DFT results

With r2SCAN + Landauer transport, we obtain for the Σ17 (530)[001] symmetric tilt boundary in bcc molybdenum containing chlorine impurities (sitting substitutionally on Mo positions, solute excess counted as 3.46 solute atoms per nm²) (remark: this method missed its lab check on pure metals' clean boundaries; the solute changed the boundary's structure; may not be converged) a segregation-induced change in GB specific resistance of 0.43 fΩ m², a specific resistance (resistance × area) of 1.29 fΩ m², a 1 − T̄ (T̄ = mean electron transmission probability) of 60.7 % and an areal Landauer conductance of 0.4707 ×10¹⁵ S/m².

Calculations on interstitial F at the asymmetric 52.2° grain boundary (3 -4 0)/(2 -11 10) (Σ75) in fcc Cu (site ranked 9 of 62 from the most stable by a learned potential, 1.04 solute atoms per nm²) with PBEsol + Landauer transport (remark: the same calculation in r2SCAN missed its lab check on pure metals' clean boundaries) yield a segregation-induced change in GB specific resistance of 0.087 fΩ m², a specific resistance (resistance × area) of 0.283 fΩ m², a 1 − T̄ (T̄ = mean electron transmission probability) of 24.8 % and an areal Landauer conductance of 0.8787 ×10¹⁵ S/m².